Calculated properties

PBEsol predicts that HfO2: monoclinic HfO2 with 1 N and 1 Si added, and 1 O removed, in charge state +2, structure 1538c5 has an energy relative to the starting structure of 0.14 eV.